Calculated properties

## bare Si(100) p(2×2) surface with tilted dimers, N atom (bonded to 2 C and Ta; one of 3 alike) of intact adsorbed Ta(NMe2)5, 0.85 nm⁻² coverage
r2SCAN on r2SCAN+rVV10 geometries results
remark: partly dissociated, with a bond stretched by over 18%; at best metastable, as a reacted form is lower
net Bader charge of the nitrogen atom in the ground state: -1.25 e
range of initial-state N 1s core-level shifts among like atoms (max − min): 0.34 eV

## alpha-Al2O3 (space group R-3c), complex formed by a C-for-O substitution and a Ga-for-Al substitution, charge -1, C1 symmetry, local vibrational mode: the only one
DFT (r2SCAN) results
kinetic energy distribution (KED) fraction for the C atom in the defect: 0.82
squared amplitude of the normalised mass-weighted eigenvector on one Al atom at a distance of 1.88 Å from the defect C: 0.07
fraction of the mode's kinetic energy on a Ga atom 1.85 Å from the defect's C atom: 0.03
inclination to the c axis of the motion of the carbon atom in the defect: 52 deg

## clean (110) surface of molybdenum, reaction C2H5O* + H2 → EtOH + H* at a full inhibitor layer of ethanol (bound by EtOH → C2H5O* + ½ H2; 5.9 per nm²), 1.54 nm² surface unit cell
r2SCAN+rVV10 results
remark: this method missed its lab check on layers' densities and losses; the reference surface relaxed to a lower form
ΔE, separated reactants → separated products: 0.46 eV

## reaction N2* → 2 N* on Si/Ti-terminated C54-TiSi2(131) (axes a < b < c)
harmonic transition-state theory on r2SCAN+rVV10//rev-vdW-DF2 results
remark: the same calculation in rev-vdW-DF2 missed its lab check on barriers
log10 k_fwd (s⁻¹) at 200 °C: 6.3
log10 k_fwd (s⁻¹) at 300 °C: 7.4
log10 k_fwd (s⁻¹) at 400 °C: 8.2
log10 kb (s⁻¹ per site, unit coverages) at 300 °C: -15.8
log10 of the reactive sticking probability at 300 °C: -2.3